{"compound": "SiSe2", "space_group": "P42/nmc, no. 137", "system": "temperature: 300, carriers: holes, doping: 19", "method": "r2SCAN", "ratio of the best axis's peak power factor with holes at 300 K by AMSET to the worst axis's at that doping": 461.1, "peak figure of merit with holes at 300 K for an assumed lattice": 0.79, "holes' deformation potential [eV]": 3.2, "electronic permittivity, as AMSET was given it": 6.0}
{"compound": "ZnAlON", "space_group": "Pmc21, no. 26", "system": "temperature: 300, carriers: holes, doping: 19", "method": "r2SCAN", "ratio of the best axis's peak power factor with holes at 300 K by AMSET to the worst axis's at that doping": 137.8, "peak figure of merit with holes at 300 K for an assumed lattice": 0.18, "holes' deformation potential [eV]": 3.2, "electronic permittivity, as AMSET was given it": 4.2, "static permittivity, as AMSET was given it": 9.1, "polar phonon's effective energy [meV]": 71}
{"compound": "CdBeS2 (cadmium beryllium sulfide)", "space_group": "Pna21, no. 33", "system": "temperature: 300, carriers: holes, doping: 19", "method": "r2SCAN", "ratio of the best axis's peak power factor with holes at 300 K by AMSET to the worst axis's at that doping": 1.8, "peak figure of merit with holes at 300 K for an assumed lattice": 0.25, "holes' deformation potential [eV]": 1.6, "electronic permittivity, as AMSET was given it": 5.3, "static permittivity, as AMSET was given it": 8.8}
{"compound": "BeGeN2", "space_group": "Pna21, no. 33", "system": "temperature: 300, carriers: holes, doping: 19", "method": "r2SCAN", "ratio of the best axis's peak power factor with holes at 300 K by AMSET to the worst axis's at that doping": 1.3, "holes' deformation potential [eV]": 2.6, "electronic permittivity, as AMSET was given it": 4.9, "static permittivity, as AMSET was given it": 9.1, "polar phonon's effective energy [meV]": 101}
{"compound": "Zn2GaO2N", "space_group": "Cmc21, no. 36", "method": "AMSET without the carriers' screening of phonons (r2SCAN's bands fitted to HSE06's, with spin-orbit coupling)", "ratio of the best axis's peak power factor with holes at 300 K by AMSET to the worst axis's at that doping": 1.8, "peak power factor with holes at 300 K by AMSET along the best axis [μW/(cm K²)]": 7.1, "conductivity with 10¹⁹ holes per cm³ at 300 K by AMSET [S/cm]": 17, "mobility with 10¹⁹ holes per cm³ at 300 K by AMSET [cm²/(V s)]": 11}
{"compound": "NaCuO (sodium copper oxide)", "space_group": "I4/mmm, no. 139", "system": "temperature: 300, carriers: holes, doping: 19", "method": "r2SCAN", "ratio of the best axis's peak power factor with holes at 300 K by AMSET to the worst axis's at that doping": 3.7, "peak figure of merit with holes at 300 K for an assumed lattice": 0.07, "holes' deformation potential [eV]": 0.8, "electronic permittivity, as AMSET was given it": 4.3, "static permittivity, as AMSET was given it": 6.4, "polar phonon's effective energy [meV]": 36}